{"compound": "scandium indium yttrium nitride (Sc₂InYN₄)", "space_group": "#65", "method": "DFT-PBE", "mean atomic volume [A^3/atom]": 13}
{"compound": "Ta3NbO10", "space_group": "Cm", "system": "S substituting for O (site 7 of 8), 1 in 20", "method": "rev-vdW-DF2", "calculated largest E_g near the Fermi energy [eV]": 2.084, "calculated energy of the lowest unoccupied state relative to the highest occupied state [eV]": 2.084}